Compound & Space group & Case & Method & Mean transverse strain [%] \\
\hline
glaserite-type K$_{3}$NaSe$_{2}$O$_{8}$ & - & +3% uniaxial strain along [1-100] & DFT-r2SCAN & -0.609 \\
WMoS$_{2}$Te$_{2}$ & No. 187 & -4.5% uniaxial strain along [1-100] & rVV10 & 1.069 \\
Cu2Cd3P10 & R3m & -0.5% uniaxial strain along [1-100] & DFT-PBEsol & 0.131 \\
TaNb4CrN6 & P3m1 & +1.6% uniaxial strain along [11-20] & DFT-r2SCAN & -0.328 \\
SnSi7C8 & R3m & -0.5% uniaxial strain along [0001] & DFT-PBE & 0.053 \\
SrSnO$_{3}$ (strontium tin oxide) & No. 148 & -2% uniaxial strain along [0001] & DFT-PBEsol & 0.447 \\
ordered In$_{0.5}$Ga$_{0.5}$Se & No. 156 & -3% uniaxial strain along [11-20] & rev-vdW-DF2 & 0.734 \\
In8TeS3Se4 & P3m1 & -2% uniaxial strain along [1-100] & r2SCAN+D3(BJ) & 0.543 \\